Rb2MnS2 [Ibam] | DFT (PBE) | energy of formation: -1.01 eV/atom
Na2C2O4(CO3) [P-1, No. 2] | DFT (PBEsol) | energy of formation: -1.53 eV/atom
Ag3Co2F10 [P-1, No. 2] | r2SCAN meta-GGA | energy of formation: -1.74 eV/atom
CaAuZn [Pnma, No. 62] | DFT (PBE) | energy of formation: -0.63 eV/atom